| crystal | space group | method | remark | result |
|---|---|---|---|---|
| LaCuO3 | R-3c | r2SCAN+U | - | maximum local magnetic moment 0.79 μB; saturation magnetization 0.00 T; magnetic energy difference ΔE = E_other − EFM (lowest-energy other order) -184 meV per magnetic atom |
| RaLaFe2O5 | Pmm2 | r²SCAN | - | maximum local magnetic moment 3.65 μB; saturation magnetization 0.00 T; magnetic energy difference ΔE = E_other − EFM (lowest-energy other order) -83 meV per magnetic atom |
| tetragonal La2O2Br | I4/mmm | r2SCAN+rVV10 | the magnetic order is undecided | maximum local magnetic moment 0.11 μB; saturation magnetization 0.11 T |
| Ti4Ni2O | Fd-3m | r²SCAN | - | maximum local magnetic moment 0.46 μB; saturation magnetization 0.40 T; absolute spin polarisation at the Fermi level 43 %; magnetic energy difference ΔE = E_other − EFM (lowest-energy other order) 7 meV per magnetic atom |